DFT results

formula & system & functional & remark & quadrupole coupling C_Q of ¹⁷O [MHz] & field-gradient asymmetry η \\
\hline
amorphous InGaZnO₄ quenched at 3 K/ps & O atom (bonded to 1 In, 2 Ga and 1 Zn; 3.60 Å from the defect) at interstitial H (charge -1; as H on metal; nearest metals Zn at 1.7 Å, In at 2.0 Å, Ga at 2.4 Å, Zn at 3.0 Å and Ga at 3.1 Å) & DFT-r2SCAN & such values missed their lab check; a learned potential made the glass; usually not the lowest form at this charge & 4.36 & 0.69 \\